## gaseous CoCp(py)⁺, quartet, cation of: (cyclopentadienyl)(pyridine)cobalt
ωB97X-D3(BJ) results
Co Hirshfeld charge: 0.43 e
Cp ligand charge (Hirshfeld): 0.14 e
Hirshfeld population charge on the pyridine ligand: 0.42 e
Hirshfeld atomic spin population of cobalt: 2.58
Cp spin population (Hirshfeld): 0.36
Hirshfeld spin population of the py ligand: 0.06